DFT results

CCSD(T)//ωB97X-D3(BJ) gives gas-phase FSO3H fragmenting into HOSFO and atomic oxygen (parent molecule: fluorosulfonic acid) (remark: not checked against measurements) a 0 K bond dissociation energy of 4.32 eV. ωB97M-V//ωB97X-D3(BJ) gives the gas-phase dissociation MoCpMe2 → MoCpMe + CH3 (remark: not checked against measurements; a ground state's spin is unsure) a 0 K bond dissociation energy of 2.36 eV. ωB97M-V//ωB97X-D3(BJ) gives the gas-phase dissociation NtBu → (CH3)2CN + CH3 (parent molecule: tert-butylnitrene) (remark: not checked against measurements) a 0 K bond dissociation energy of 0.76 eV. ωB97M-V//ωB97X-D3(BJ) predicts that the gas-phase dissociation Si(O)HMe → Si(O)Me + H (remark: not checked against measurements) has a 0 K bond dissociation energy of 3.58 eV. CCSD(T)//ωB97X-D3(BJ) predicts that the gas-phase dissociation CH2=C=CH2 → CH2C≡CH + H (parent molecule: allene) (remark: not checked against measurements) has a 0 K bond dissociation energy of 3.85 eV. PBE0-D3(BJ)//ωB97X-D3(BJ) gives the gas-phase dissociation Ph → C6H4 (SMILES c1ccccc#1) + H (parent molecule: phenyl radical) (remark: not checked against measurements) a 0 K bond dissociation energy of 3.77 eV. PBE0-D3(BJ)//ωB97X-D3(BJ) gives the gas-phase dissociation C2H2 → C2H + H (parent molecule: acetylene) (remark: not checked against measurements) a 0 K bond dissociation energy of 5.63 eV. CCSD(T)//ωB97X-D3(BJ) gives the gas-phase dissociation As(OMe)2 → As(OMe) + OCH3 (remark: not checked against measurements) a 0 K bond dissociation energy of 3.06 eV. PBE0-D3(BJ)//ωB97X-D3(BJ) predicts that the gas-phase dissociation SiMe2(iPr) → SiMe(iPr) + CH3 (remark: not checked against measurements) has a 0 K bond dissociation energy of 2.85 eV. PBE0-D3(BJ)//ωB97X-D3(BJ) predicts that the gas-phase dissociation IrH2Cl2 → IrH2Cl + Cl (remark: not checked against measurements) has a 0 K bond dissociation energy of 3.52 eV. r2SCAN-D4//ωB97X-D3(BJ) predicts that the gas-phase dissociation Mo(CO)4(SMe2) → Mo(CO)3(SMe2) + CO (remark: not checked against measurements) has a 0 K bond dissociation energy of 1.80 eV. PBE0-D3(BJ)//ωB97X-D3(BJ) gives gas-phase BBrI2 fragmenting into BI2 and atomic bromine (remark: not checked against measurements) a 0 K bond dissociation energy of 4.13 eV. ωB97M-V//ωB97X-D3(BJ) gives bond scission in a free InCl3(AsH3) molecule to form InCl3 and AsH3 (remark: not checked against measurements) a 0 K bond dissociation energy of 0.57 eV. CCSD(T)//ωB97X-D3(BJ) predicts that the gas-phase dissociation HfCl(OMe) → Hf(OMe) + Cl (remark: not checked against measurements; the spin-orbit correction may lower a closed shell slightly too much) has a 0 K bond dissociation energy of 5.23 eV. PBE0-D3(BJ)//ωB97X-D3(BJ) gives the gas-phase dissociation MoCp → Mo + Cp (remark: not checked against measurements) a 0 K bond dissociation energy of 2.21 eV. B2GP-PLYP-D3(BJ)//ωB97X-D3(BJ) predicts that the gas-phase dissociation SnCl2(NEt2) → SnCl2 + NEt2 (remark: not checked against measurements) has a 0 K bond dissociation energy of 1.08 eV. PBE0-D3(BJ)//ωB97X-D3(BJ) predicts that the gas-phase dissociation SiMe3(acac) → SiMe3 + acac (acac: acetylacetonato) (remark: not checked against measurements) has a 0 K bond dissociation energy of 4.02 eV. PBE0-D3(BJ)//ωB97X-D3(BJ) gives the gas-phase dissociation HfCp2(NH2)2 → HfCp(NH2)2 + Cp (remark: not checked against measurements) a 0 K bond dissociation energy of 3.84 eV. B2GP-PLYP-D3(BJ)//ωB97X-D3(BJ) predicts that the gas-phase dissociation Mo(O)EtCl → MoOCl + C2H5 (remark: not checked against measurements; a ground state's spin is unsure) has a 0 K bond dissociation energy of 2.73 eV. ωB97M-V//ωB97X-D3(BJ) gives the gas-phase dissociation Ni(MeCp)2 → Ni(MeCp) + MeCp (remark: not checked against measurements) a 0 K bond dissociation energy of 3.42 eV. r2SCAN-D4//ωB97X-D3(BJ) predicts that gas-phase CoOI fragmenting into CoI and atomic oxygen (remark: not checked against measurements) has a 0 K bond dissociation energy of 4.73 eV. r2SCAN-D4//ωB97X-D3(BJ) gives the gas-phase dissociation ZnEtPh → ZnPh + C2H5 (remark: not checked against measurements) a 0 K bond dissociation energy of 2.63 eV. B2GP-PLYP-D3(BJ)//ωB97X-D3(BJ) gives the gas-phase dissociation CuCp(PMe3) → Cu(PMe3) + Cp (remark: not checked against measurements) a 0 K bond dissociation energy of 3.90 eV. CCSD(T)//ωB97X-D3(BJ) gives gas-phase LuF2 fragmenting into LuF and atomic fluorine (remark: not checked against measurements) a 0 K bond dissociation energy of 5.71 eV. B2GP-PLYP-D3(BJ)//ωB97X-D3(BJ) gives gas-phase RuOF2 fragmenting into RuF2 and atomic oxygen (remark: not checked against measurements) a 0 K bond dissociation energy of 4.44 eV. CCSD(T)//ωB97X-D3(BJ) gives bond scission in a free ZnCl2(NH3) molecule to form ZnCl2 and NH3 (remark: not checked against measurements) a 0 K bond dissociation energy of 0.87 eV. PBE0-D3(BJ)//ωB97X-D3(BJ) predicts that the gas-phase dissociation Sn(NEtMe)3 → Sn(NEtMe)2 + NEtMe (remark: not checked against measurements) has a 0 K bond dissociation energy of 0.77 eV. PBE0-D3(BJ)//ωB97X-D3(BJ) predicts that gas-phase PbOF fragmenting into PbO and atomic fluorine (remark: not checked against measurements) has a 0 K bond dissociation energy of 2.90 eV. ωB97M-V//ωB97X-D3(BJ) predicts that gas-phase InCl3 fragmenting into InCl2 and atomic chlorine (remark: not checked against measurements) has a 0 K bond dissociation energy of 3.69 eV. PBE0-D3(BJ)//ωB97X-D3(BJ) gives the gas-phase dissociation InOCl → InO + Cl (remark: not checked against measurements) a 0 K bond dissociation energy of 3.14 eV. PBE0-D3(BJ)//ωB97X-D3(BJ) gives the gas-phase dissociation Si(NH2)(OMe)2 → Si(OMe)2 + NH2 (remark: not checked against measurements) a 0 K bond dissociation energy of 2.53 eV. ωB97M-V//ωB97X-D3(BJ) gives the gas-phase dissociation HfCp2H → HfCp2 + H (remark: not checked against measurements; a ground state's spin is unsure) a 0 K bond dissociation energy of 3.45 eV.